Simulation summary

Formula & Case & Method & Remark & Result \\
\hline
Ge_3≡Ge• + O near the GeO₂/Ge(001) interface & 1.4 Å into the Ge from interface 2 & HISS & one site in one model; the site was built around H, so may be tight; a lower structure may be missing; the passivant also bonds to other atoms; not checked against measurements & energy change on passivation, with atoms exchanged with O₂ molecules and the Fermi level at the centre of the germanium band gap (negative if energy is released) -2.08 eV; H₂O-based passivation reaction energy with H₂ by-product (negative if exothermic), Fermi energy at mid-gap of germanium 0.68 eV \\
SiO₂ on Si₀.₇₅Ge₀.₂₅(110) strained to the silicon lattice & Si dangling bond (backed by three Si, a centre of the Pb family) with added O near the interface, 0.8 Å into the Si0.75Ge0.25 from interface 2 & HSE06 & one site in one model; the site was built around H, so may be tight; a lower structure may be missing; the passivant also bonds to other atoms; the defect moves or rebonds away from this site; not checked against measurements & energy of reaction for passivation, with the atomic chemical potential fixed by O₂ molecules and EF at the centre of the Si₀.₇₅Ge₀.₂₅ band gap (negative if energy is released) -3.02 eV; passivation reaction energy (negative if exothermic) from H2O, releasing H2 (Fermi level at mid-gap of Si0.75Ge0.25) -0.40 eV \\